Crystal  Space group  Case  Theory  Remark  Isotropic HFCC of ²⁹Si [MHz]  ²⁹Si anisotropic hyperfine parameter b (with A∥ = a + 2b) [MHz]
diamond cubic elemental silicon  -  point defect Cd$_{\mathrm{Si}}$, charge 0, spin 1, about C3v symmetry, nucleus: Si with 4 Si at 2.33 to 2.36 Å, 4.71 Å from the atom with the most spin, mean of 3 alike  r2SCAN on HSE06 geometries  the ground state is unsure; the isotropic part lacks core polarization  -3.25  -1.11
quartz (silicon(IV) oxide)  P3$_2$21  Mg$_{\mathrm{Si}}$-B$_{\mathrm{Si}}$ complex, charge 0, spin 1/2, about C1 symmetry, nucleus: Si with 4 O at 1.56 to 1.64 Å, 4.0 Å from the atom with the most spin  DD-PBE0 on HSE06 geometries  the isotropic part lacks core polarization  -0.12  -0.24
β-trisilicon tetranitride  P6$_3$/m  V$_{\mathrm{N}}$-P$_{\mathrm{Si}}$ complex, charge -1, spin 1/2, on the N site with 3 Si at a mean 1.74 Å, about C1 symmetry, nucleus: Si with 3 N at 1.78 to 1.83 Å, 2.82 Å from the atom with the most spin  r2SCAN on HSE06 geometries  this charge is never the stable one; the isotropic part lacks core polarization  -409  -20.6
4H-SiC  P63mc  P on C's site next to interstitial H, 4H polytype, charge +1, spin 1/2, on the hexagonal site of C, about Cs symmetry, nucleus: Si with 3 C at 1.85 to 1.86 Å, 1 H at 1.95 Å and 1 P at 2.16 Å, 1.95 Å from the atom with the most spin  PBEsol on HSE06 geometries  this charge is never the stable one; the isotropic part lacks core polarization  -61.8  -3.19